Computed values

| Formula | System | Functional | Remark | Shift of the vacuum level from the unmodified surface (against the potential deep in the slab) [eV] |
|---|---|---|---|---|
| initially bare diamond(100), with symmetric dimers (2×1), after adsorbing 4.0 HCl per nm² | 1.01 nm² cell | RPBE//r2SCAN+rVV10 | r2SCAN+rVV10 missed its lab check on level shifts; r2SCAN+rVV10's magnetism here may be an artefact | -0.34 |